## Zr3AlC in Cmcm
PET-OMat-S (machine-learned potential) results
bulk modulus B: 121 GPa